| crystal | space group | case | method | remark | result |
|---|---|---|---|---|---|
| C1 Ga1 Ti3 | Pm-3m, No. 221 | ε$_{biax}$ = +1.5% in the (001) plane | PET-OMat-S (machine-learned potential) | - | energy relative to the unstrained cell 6.310 meV/atom; mean in-plane stress, positive in tension 4.597 GPa |
| Be1 Na2 P2 Pb1 | P3m1, No. 156 | ε$_{biax}$ = -3% in the (0001) plane | PET-OMAD-S (machine-learned potential) | - | energy relative to the unstrained cell 15.93 meV/atom; mean in-plane stress, positive in tension -4.149 GPa |
| Ti2SnPtS8 | P3m1 | -2.4% biaxial strain in the (0001) plane, other dimensions held | r²SCAN+rVV10 | - | energy relative to the unstrained cell 15.99 meV/atom; mean in-plane stress, positive in tension -5.277 GPa |
| TiAgGa | P63/mmc | +0.5% biaxial strain in the (0001) plane | GGA-PBEsol | doubtful | energy relative to the unstrained cell 0.537 meV/atom |